Formula  Theory  Remark  Result
the Σ13 (320)[001] symmetric tilt grain boundary in L12 Al3Sc  RPBE  not checked against measurements; a lower structure may exist  grain boundary energy 0.792 J/m2
Σ = 3 (778̄)_1/(1̄1̄4)_2 asymmetrical [11̄0] tilt boundary in b.c.c. tungsten  DFT-r2SCAN  this method missed its lab check  grain boundary energy 1.294 J/m2; excess volume per unit area 0.13 angstrom